DFT results

Compound  Symmetry  System  Method  Result
Sr2IrNiO6  No. 87  -  HSE06  maximum site-projected spin moment 1.786 μB
WSi2C3  I-4m2  (100) surface, 4.7 Å film  PBEsol  E_surf 2.03 J/m^2
CaNbPd6  No. 123  substitutional La on the Ca site, 1 of 4 replaced  HSE06  density of states within about 0.4 eV of the Fermi energy 0.166 states/eV per atom
WNiAl2  No. 225  substitutional Zn on the Ni site, 1 of 8 replaced  r2SCAN  ΔE_sub 0.96 eV